First-principles data

CsYBeSe₃ (cesium yttrium beryllium selenide) in #63 was studied in r2SCAN meta-GGA, where its net moment equals 0.00 μB/atom.
The (001) surface of KPt2P2 in C2/m (another cut) was studied in r2SCAN meta-GGA, where its surface energy equals 0.51 J/m2.
Within r2SCAN meta-GGA, the (111) surface of intermetallic BaPtAl in #198 is found to have a surface energy of 0.83 J/m2.
BaAuSi (barium gold silicide) in #198 was studied in DFT (PBEsol), where its density equals 7.82 g/cm³ and its states at Fermi level equals 0.38 per eV per atom.
PbPtS₃ (lead platinum sulfide) in #62 was studied in r2SCAN meta-GGA, where its net moment equals 0.00 μB/atom.
gallium-doped silicon grown at 1000 °C with a dopant concentration of 10^19 cm⁻³ was studied in VASP (PBEsol) (remark: in holes, at the solubility limit), where its log10 of the doping limit per cm³ equals 20.06.
Within r2SCAN meta-GGA, CeNbSi (cerium niobium silicide) in #129 is found to have a volume of 22.4 Å³/atom.
Mg4CdO5 in C2/m was studied in r2SCAN meta-GGA, where its energy of formation equals -2.57 eV/atom.
Within VASP (PBEsol, Makov-Payne), the C dopant in Al₃₆Ga₁₂N₄₈ under an applied strain of +1% is found to have a (+/−) depth of 0.334 eV, a correlation energy U of -0.238 eV and an optical ionisation energy of 1.85 eV.
S on Cl's site in Ca2TeCl2 in P-3m1 was studied in the study of a defect (r²SCAN+rVV10, against HSE06's band edges, with one trapped carrier's self-interaction removed), where its defect's formation energy in mid-gap, under the growth that favours it equals 0.16 eV.
B2 Ge1 Mo5 in #140 was studied in r²SCAN+rVV10, where its density equals 9.33 g/cm³, its energy above competing phases equals 28 meV/atom, its cohesive energy equals 6.16 eV/atom and its states at Fermi level equals 0.60 per eV per atom.
CIPS (CIPS) was studied in r2SCAN meta-GGA, where its energy of formation equals -0.45 eV/atom.